## zinc blende gallium(III) antimonide, (110) surface, 6.6 Å thick layer
revPBE results
electron affinity: 4.19 eV
observed: electron affinity = 4.06 eV (single crystal, (110) face, photoelectric threshold minus gap)

## magnesium zinc oxide (MgZnO$_{2}$) (space group Pmc2$_{1}$), (010) surface, 17.0 Å thick layer
PW91 results
electron affinity: 4.34 eV

## calcium cadmium arsenide (CaCd$_{2}$As$_{2}$) (space group P$\bar{3}$m1), (11$\bar{2}$0) surface, 8.9 Å thick layer
GGA-PBE results
electron affinity: 3.87 eV

## InGaAsSb (space group R3m), (11$\bar{2}$0) surface, 4.3 Å thick layer
WC results
electron affinity: 3.53 eV

## indium gallium arsenide (InGaAs$_{2}$) (space group P3m1), (11$\bar{2}$0) surface, 6.2 Å thick layer
GGA-PBEsol results
electron affinity: 4.45 eV

## YSc2InN4 (space group I-4m2), (100) surface, 11.5 Å film
RPBE results
electron affinity: 2.22 eV

## beryllium zinc selenide (BeZnSe$_{2}$) (space group P3m1), (11$\bar{2}$0) surface, 5.8 Å thick layer
GGA-PBE results
electron affinity: 3.59 eV

## TiGe$_{2}$O$_{6}$ (space group C2), (001) surface, 11.6 Å thick layer
LDA results
remark: doubtful: the cells may differ in a second way, such as a distortion that only some of them made, so their differences needn't come from the stated change
electron affinity: 5.34 eV